PBEsol at r2SCAN's lattice predicts that the Ba_{Hf}–N_{O} complex in monoclinic hafnium oxide (charge -1, at a 3-fold site of O, C1 symmetry) has a nitrogen–oxygen bond distance in the defect center of 1.493 Å.